Computed values

- H segregant at the coincidence interface between Rh(111) and β-Si₃N₄(0001), interfacial solute density of one atom per 1.56 nm², 25:3 surface cells in coincidence at 30°, Si₃N₄ side strained by 2% and 2%: RPBE (remark: not checked against measurements; an idealized interface, with no sites tried inside the Si3N4) segregation energy from an interstitial site in bulk Rh (negative if bound) (most stable site) -0.76 eV
- C at the Σ5 (310)[001] symmetric tilt grain boundary in fcc Rh, one solute atom per 0.91 nm²: PBEsol (remark: the same calculation in r2SCAN missed its lab check) segregation energy from an interstitial site in bulk Rh (negative if bound) (most stable site) -0.82 eV
- boron at the coincidence-lattice interface of rhodium (111) with the tantalum-terminated (0001) face of WC-type TaN, energetically preferred interstitial site, solute coverage of one atom per 1.00 nm², surface unit cells matched 16:13, relative rotation 13.9°, 1.5% and 1.5% strain on TaN: r²SCAN (remark: not checked against measurements; an idealized interface, with no sites tried inside the TaN) segregation energy from an interstitial site in bulk Rh (negative if bound) -0.27 eV
- interfacial N at coincident Rh(111)/TiN(001), energetically preferred interstitial site, solute coverage of one atom per 1.00 nm², surface unit cells matched 16:11, relative rotation 4.3°, 2.4% and -0.8% strain on TiN: r²SCAN (remark: not checked against measurements; an idealized interface, with no sites tried inside the TiN) segregation energy from an interstitial site in bulk Rh (negative if bound) -0.94 eV